Calculated properties

carbon dioxide (CO2) (P4_2/mnm, No. 136), started as P41212 by GAM (remark: doubtful: it includes the strain energy of another functional's geometry) => energy per atom referenced to the P42/mnm structure 0.06 meV atom⁻¹